First-principles data

Q: What does ωB97X-D3(BJ) give for gaseous Mg(tBu)2⁺ (doublet, cation of: bis(tert-butyl)magnesium)?
A: The q<sub>Hirshfeld</sub>(Mg) is 0.69 e, the least positive Hirshfeld charge on one tert-butyl ligand is -0.01 e, the most positive Hirshfeld charge on one tert-butyl ligand is 0.33 e, the Mg Hirshfeld spin population is 0.00, the lowest Hirshfeld spin population on one tert-butyl ligand is 0.24 and the highest Hirshfeld spin population on one tert-butyl ligand is 0.76.

Task: estimate the ωB97X-D3(BJ) result for gaseous MgCp(tBu)⁺ (doublet, cation of: (tert-butyl)(cyclopentadienyl)magnesium).
Answer: q<sub>Hirshfeld</sub>(Mg) 0.61 e, Hirshfeld charge on the Cp ligand -0.06 e, q<sub>Hirshfeld</sub>(tBu) 0.45 e, Mg Hirshfeld spin population 0.10, total Hirshfeld spin population of the C5H5 fragment 0.01 and Hirshfeld spin population on the tert-butyl ligand 0.89